First-principles data

crystal; symmetry; case; theory; remark; result
(-111)-oriented monoclinic HfO2 after surface hydroxylation (2.3 × 10¹⁴ terminal and 2.3 × 10¹⁴ bridging OH groups/cm²); -; Sn atom (bonded to 4 Cl, and to O of the surface) of intact adsorbed SnCl4, coverage 0.76 per nm²; r2SCAN ΔSCF on r2SCAN+rVV10 geometries; "not checked against measurements; a bond of the surface opens"; "ΔEB(Sn 3d5/2) relative to Sn bound to 4 Cl in SnCl4(g) -1.98 eV; initial-state component of the Sn 3d5/2 binding energy shift with respect to Sn coordinated by 4 Cl atoms in gaseous SnCl4 -0.72 eV; Sn 3d5/2 final-state shift (screening part only) vs. Sn bonded to 4 Cl in SnCl4(g) -1.26 eV"
tetragonal SrTiO3; -; Co_Ti defect, charge +1, spin 1, about C1 symmetry, nucleus: Sr with 12 O at 2.66 to 2.87 Å, 3.33 Å from the atom with the most spin, mean of 3 alike; PBEsol on HSE06 geometries; "a lower, rearranged state exists; some of the distortion may be the host's own"; "⁸⁷Sr quadrupole coupling e²Qq/h 6.23 MHz; Voronoi spin population of the atom 0.003 electrons"
(2×2)-O/Ru(0001) (0.25 ML, hcp hollow); -; "surface Ru atom (bonded to 9 Ru, and to O of the adsorbate; 1.1 Å below the adsorbate-free surface's top heavy atom) beside intact adsorbed WOCl4, coverage 0.99 per nm²"; r2SCAN on r2SCAN+rVV10 geometries; at best metastable, as a reacted form is lower; "net Bader charge of the ruthenium atom in the ground state 0.17 e; Ru Bader charge (core-hole state, incl. hole charge) -0.12 e"
hexagonal La2O3; P-3m1; C_O defect, net spin 2 μB at charge +2 and 1 μB at charge +1; HISS; "one charge is never the lowest (negative U); this method missed its lab check"; "(2+/+) thermodynamic transition level above the valence band edge 3.62 eV; (2+/+) thermodynamic transition level below the conduction band edge 2.27 eV"
MoO2Br2(ads) → MoOBr2(ads) + O(ads) on MoSi2(112) (tetragonal, Si termination, I precoverage 5.6 nm⁻²); -; 1.24 nm² cell; optB88-vdW//rev-vdW-DF2; "the same calculation in rev-vdW-DF2 missed its lab check on clean surfaces' barriers; the surface itself rearranges; the layer rearranges into a higher form than its reference, and a lower one may exist; the barrier may be too high, as the path starts above the reactants' lowest state; the search may have missed a lower arrangement of the layer"; activation energy (Ea) relative to the adsorbed reactant state 1.38 eV
ordered In0.5Al0.5P; P-4m2; Cr_Al defect; r2SCAN with HSE06 band edges; "a charge may not be stable; this method missed its lab check"; lower limit of the stable charge states -2 e
aqueous cleavage of the Si-O bond of Si(CF3)(OH)2-OSiH3 (a cluster model of a low-k film or a silane's monolayer) by water; -; 3 further explicit waters, in pure water, associative path; ωB97M-V/SMD//B3LYP-D4; this method missed its lab check; Gibbs free energy change from the separated reactants to the product complex at 25 °C 19.0 kJ/mol
amorphous SiO2 surface model (OH coverage = 4.1 nm⁻²); -; "band of the C-H stretch of CH bonded to two C and Ru (4 modes per cell) at the reacting site before the step O-H* + O-Ru(EtCp)* → (O)2Ru* + EtCpH (earlier: Ru(EtCp)(dmpd) binds at O-H and loses dmpd as Hdmpd; dmpd = 2,4-dimethylpentadienyl), 1.5 nm² cell"; GGA-PBEsol; "not checked against measurements; one small patch, and a learned potential made the glass"; out-of-plane IR intensity per cell 3.8 km/mol
AlN(10-10) (clean surface); -; "reaction NH2N(CH3)2(g) → NH2* + N(CH3)2* (dissociative adsorption; NH2 goes to the N atom and N(CH3)2 to the Al atom) at two top atoms that face each other across a trough (bare Al and bare N), 1.23 nm² cell"; r2SCAN+rVV10; this method missed its lab check on barriers; "E(TS) − E(adsorbed reactants) 2.61 eV; TS energy relative to isolated reactants -0.22 eV; reverse barrier 0.91 eV"
SiH3CH3(ads) → SiH2CH3(ads) + H(ads) on WSi2(112) (tetragonal, Si termination, Br precoverage 6.4 nm⁻²); -; 1.24 nm² cell; RPBE//rev-vdW-DF2; "the layer has a lower arrangement that the search missed; the surface itself rearranges; it binds differently on the clean surface"; transition-state destabilization relative to the clean surface, both energies referenced to the gas (positive = less stable) 1.17 eV
2H-MoS2; P63/mmc; Ti_Mo-O_S, 2H polytype, at the measured lattice, charge 0, Cs symmetry; r2SCAN meta-GGA; -; "d(O–Ti) at the defect 1.990 Å; total spin magnetic moment 0 Bohr magnetons"
beta-Ga2O3; C2/m; Fe_Ga-C_O, in its lowest form at each charge; HSE06 hybrid DFT; not checked against measurements; "relaxation volume for q = +1, EF at the VBM 5.9 Å3; relaxation volume for q = +1, EF at the CBM 13.4 Å3"
gaseous AlBr3(OMe2); -; name: tribromo(dimethyl ether)aluminium; G0W0@ωB97X-D3(BJ)//ωB97X-D3(BJ); not checked against measurements; "binding energy of occupied level 2, counted from the highest, with levels of like energy grouped 10.5 eV; binding energy of occupied level 3, counted from the highest, with levels of like energy grouped 10.8 eV; binding energy of occupied level 4, counted from the highest, with levels of like energy grouped 11.0 eV; binding energy of occupied level 5, counted from the highest, with levels of like energy grouped 12.0 eV; binding energy of occupied level 6, counted from the highest, with levels of like energy grouped 12.1 eV; binding energy of occupied level 7, counted from the highest, with levels of like energy grouped 13.1 eV"
SiHN(CH3)2(ads) → N(CH3)2(ads) + SiH(ads) on ScSi(010) (Sc/Si termination, cell axes c < a < b); -; -; r2SCAN+rVV10//rev-vdW-DF2; the same calculation in rev-vdW-DF2 missed its lab check; activation energy (Ea) relative to the adsorbed reactant state 0.37 eV
diamond (C); -; N_C-Ge_C, charge 0, spin 1/2, about Cs symmetry, nucleus: C with 3 C at 1.49 Å, with the most spin; r2SCAN on HSE06 geometries; -; Voronoi spin population of the atom 0.574 electrons
MgO; Fm-3m; Au_Mg defect, charge 0, spin 1/2, about D4h symmetry, nucleus: O with 5 Mg at 2.04 to 2.15 Å and 1 Au at 2.19 Å, 2.19 Å from the atom with the most spin, mean of 4 alike; HSE06 hybrid DFT; -; "smallest-magnitude principal value of the ¹⁷O hyperfine tensor -37.5 MHz; intermediate-magnitude principal value of the ¹⁷O hyperfine tensor -37.6 MHz; ¹⁷O principal hyperfine coupling constant (largest in magnitude) -97.6 MHz; A_iso^core(¹⁷O) 16.1 MHz"
bare (101)-oriented anatase TiO2 surface; -; etch step F2(g) → F (on 1 O) + F (on 1 Ti) (F2 breaking its F-F bond), 1.16 nm² cell; transition-state theory on HSE06-D3(BJ)//r2SCAN+rVV10; not checked against measurements; "base-10 logarithm of the reaction rate in s⁻¹ per unoccupied site, starting from the gaseous reactant at 1 Torr and 25 °C 2.2; base-10 logarithm of the reaction rate in s⁻¹ per unoccupied site, starting from the gaseous reactant at 1 Torr and 250 °C 2.5; base-10 logarithm of the reaction rate in s⁻¹ per unoccupied site, starting from the gaseous reactant at 1 Torr and 600 °C 2.8; log10 of the elementary-step rate constant in s⁻¹ from the adsorbed state at T = 25 °C 10.4"
polar orthorhombic (Pca21) HfO2 with Y on 6.25% of the cation sites and compensating vacancies on 1.56% of the O sites; -; (001) film at -3% biaxial strain, one quasi-random Hf30Y2O63 cell, uniform polarization reversal with the polar and spacer layers swapping roles; GGA-PBEsol; not checked against measurements; "energy barrier for polarization reversal 65.3 meV per formula unit; energy of the switched state relative to the initial state, with the dopant sites unchanged 25.1 meV per formula unit; spontaneous polarization Ps (half the switched charge along c) 58.0 μC cm⁻²"
Cl_i in a-In2O3; -; at a site where it rests at charge -1 as a chloride ion, with Cl bonded to In at 2.62 Å, In at 2.68 Å, In at 2.88 Å, Fermi level at the conduction band minimum, against ½Cl2; DD-PBE0; "a learned potential made the glass; not checked against measurements; one site in one model; a lower form exists; includes a lasting rearrangement of the glass"; E_form, charge state -1 -0.35 eV
extra Ti atom in OSG (SiCOH) in which one quarter of the bridges are CH2; -; charge 0, mean over cells' lowest sites; PBEsol on r2SCAN geometries; "not checked against measurements; the glass is a bond-switching model"; "formation energy in the Ti-rich limit (bulk Ti reference) 2.78 eV; solution energy relative to a free Ti atom -3.05 eV"
a-In-Ga-O (cation ratio In:Ga = 1:2); -; "Ga atom (neighbours O at 1.81, 1.84, 1.85 and 1.85 Å; nearest metal In at 3.07 Å; 2.44 Å from the defect) at interstitial H (charge +1; as a hydroxyl; nearest metals Ga at 2.4 Å, In at 2.8 Å, Ga at 2.8 Å, In at 3.0 Å and Ga at 3.1 Å)"; HSE06 on r2SCAN geometries; "such values missed their lab check; a learned potential made the glass"; "gallium-71 quadrupolar coupling C_Q -13.9 MHz; EFG tensor asymmetry 0.69"
aqueous [Y(C6H4O2)2(H2O)4]⁻; -; "square antiprismatic, singlet, ligand bound by 4 phenolic O; ligand, in any protonation state: catecholate"; ωB97M-V/SMD//B3LYP-D4 with no outer waters; -; "E_HOMO -6.995 eV; E_LUMO (possibly a diffuse state) 0.650 eV; Gibbs energy of solvation in a continuum solvent -334.1 kJ/mol; dipole moment in the center-of-mass frame 13.06 D"
transition state 1 of the SiF3-OSiH3 + HF2⁻ reaction in water (Si–O scission, cluster model of SiO2); -; "6 further explicit waters, etchant at 1 mol/L, associative path; at this point: Si-F forms and H transfer"; ωB97M-V/SMD//B3LYP-D4; -; "Wiberg bond order (WBO) of the silicon–oxygen bond to the leaving group 0.77; partial charge on the central Si from IAO population analysis 2.09 e; IAO-derived partial atomic charge on the O being displaced -1.01 e; Si-F Wiberg bond order (forming bond) 0.14"
a Si dangling bond (backed by two O and one Ge) near the interface of SiO2 on Ge(001); -; 1.1 Å into the amorphous SiO2 from interface 2, total charge 0, reaction: Si• + H2 → Si-H + H; r2SCAN+rVV10; "one path at one site in one model; the bonds that change differ from those named; the released atom ends up bonded, not free; an end point may not be fully relaxed; the same calculation in HSE06 missed its lab check"; reverse barrier 1.39 eV